First-principles data

Zr2Ir2InAl (space group P-6m2) was studied in HSE06, where its density of states N(E) averaged over approximately EF ± 0.2 eV equals 0.368 states/eV per atom.
trigonal TlPtBiO6 (space group P312) (+1.6% (10-10) biaxial strain) was studied in SOGGA, where its density of states N(E) averaged over approximately EF ± 0.2 eV equals 0.200 states/eV per atom, its strain energy per atom equals 3.295 meV per atom and its average in-plane normal stress (+ tensile, − compressive) equals 2.717 GPa.
Within rSCAN, orthorhombic V5Ir (space group Cmmm) (at 8 GPa) is found to have a density of states N(E) averaged over approximately EF ± 0.2 eV of 0.712 states/eV per atom.
Within PBEsol, monoclinic Fe3CoPtNi5 (space group Pm) is found to have a density of states N(E) averaged over approximately EF ± 0.2 eV of 0.829 states/eV per atom, a spin polarisation of the electronic states near the Fermi level of -57.96 % and a maximum spin magnetic moment on a single atom of 2.742 μ_B.
Within v2-sregTM, rhombohedral SnGe8C (space group R3m) (remark: doubtful: the k-mesh, or the interpolation on it, may be too coarse) is found to have a density of states N(E) averaged over approximately EF ± 0.2 eV of 0.090 states/eV per atom.
Within LDA, rhombohedral In3Al2N4Sb (space group R3m) is found to have a density of states N(E) averaged over approximately EF ± 0.2 eV of 0.164 states/eV per atom.
RuCo3CuAl3 (space group P4mm) was studied in HSE06, where its density of states N(E) averaged over approximately EF ± 0.2 eV equals 0.281 states/eV per atom, its spin polarisation of the electronic states near the Fermi level equals -9.49 % and its maximum spin magnetic moment on a single atom equals 2.174 μ_B.
Within MS0, Zr2Rh4NiIr (space group Cmmm) is found to have a density of states N(E) averaged over approximately EF ± 0.2 eV of 0.629 states/eV per atom.